Calculated properties

rev-vdW-DF2 predicts that Hg₂SnPbS₂ (Pm, No. 6) has a V/N of 28.9 A^3/atom. r2SCAN gives FrRb₂Ag₃As₂ (R-3m, No. 166) a lowest Γ-point phonon frequency excluding acoustic modes (imaginary reported as negative) of 42.17 cm^-1, an orientationally averaged electronic relative permittivity ε_r,∞ of 6.685 and an isotropically averaged refractive index n(λ → ∞) of 2.586. HSE06 predicts that TiTaNb₂N₄ (P4mm, No. 99) (remark: doubtful: it includes the strain energy of another functional's geometry) has a formation energy from the elements of -1.22 eV per atom. r²SCAN+SOC gives RbZn₄P₂Bi (R-3m, No. 166) (remark: doubtful: it includes the strain energy of another functional's geometry) a formation energy from the elements of -0.24 eV per atom.